First-principles data

tetragonal ordered Sc0.5In0.25Al0.25N (space group P4/mmm), (110) surface, slab thickness = 8.9 Å
functional: DFT (PBEsol)
surface energy: 0.99 J m-2

tetragonal Y2RuCo (space group P4/mmm), Rh at the Co position, 1 of 8 replaced
functional: r2SCAN meta-GGA
remark: doubtful: the cells may be in different spin or electronic states, so their differences needn't come from the stated change
lattice constant a: 4.799 Å
cell length c: 3.390 Å
mean dopant-site bond length (CN = 8): 2.955 Å
ΔV/V (per-atom volumes): 2.523 %

hexagonal BaPtCu (space group P-6m2), Ni at the Pt position, 1 of 8 replaced
functional: HSE06 hybrid DFT
substitution energy: 1.80 eV

tetragonal ordered GaAs0.75Sb0.25 (space group I-42m), neutral Ga on the Sb site, 32 atoms/cell
functional: r2SCAN meta-GGA
calculated max. energy gap near EF: 0.400 eV
calculated energy gap between occupied and unoccupied states: 0.000 eV
observed: GaAs0.75Sb0.25 (alloy, F-43m): band gap 1.08 eV (film, 300 K, photoemission)

tetragonal LaSc5Al4 (space group P4/mmm), Ba at the La position, 1 of 4 replaced
functional: vdW-DF3-opt1
remark: doubtful: it includes the strain energy of another functional's geometry
substitution energy: 0.89 eV

Y2ZnIn, thin (110)-oriented layer, roughly 10 Å in thickness, outermost In sites occupied by Al
functional: HSE06 hybrid DFT
calculated E_gap: 0.00 eV

CsSnSb (space group P3m1), Bi substituting for Sb, 1 in 9
functional: MACE-MPA-0 (machine-learned potential)
substitution energy: 0.19 eV

monoclinic AlPS4 (space group C2/m)
functional: DFT-LDA
hole effective mass (harmonic mean over directions): 1.106 m_0

orthorhombic La3SiC2O9F3 (space group Amm2)
functional: DFT (PBEsol)
remark: doubtful: the cell and its end members may not have kept one structure
LaCO3F–LaSiO3F mixing energy (P-62m endmembers as reference): 13.15 meV/atom

monoclinic ScHf5N6 (space group C2/m), S at the N position (site 1 of 2), 1 of 18 replaced
functional: OFR2
near-Fermi-level density of states (DOS, window half-width ≈ 0.4 eV): 0.303 states/eV per atom

monoclinic Nb3Mo5CN7 (space group Pm), neutral Nb on the Mo site (site 1 of 5), relative to the pure elements, supercell of 32 atoms
functional: rev-vdW-DF2
remark: doubtful: it includes the strain energy of another functional's geometry
defect formation energy: -1.37 eV

tetragonal Y4SiSb2 (space group I-42d), Lu at the Y position, 1 of 16 replaced
functional: SevenNet-0 (machine-learned potential)
substitution energy: 0.24 eV

tetragonal SrRh2Zn2 (space group I4/mmm)
functional: r2SCAN+D3(BJ)-ATM
near-Fermi-level density of states (DOS, window half-width ≈ 0.2 eV): 0.391 states/eV per atom

MgHg2SSe2 (space group Cmc21), (010) surface, 7.3 Å film
functional: r2SCAN+D3(BJ)-ATM
surface energy: 0.37 J m-2

monoclinic Bi2WO6 (space group C2/m)
functional: HSE06 hybrid DFT
calculated E_gap: 3.00 eV

hexagonal ReO3 (space group P6/mmm), (10-10) surface, slab thickness = 6.2 Å
functional: r2SCAN meta-GGA
workfunction: 6.53 eV
observed: ReO3 (Pm-3m): work function 6.75 eV (polycrystalline thin film)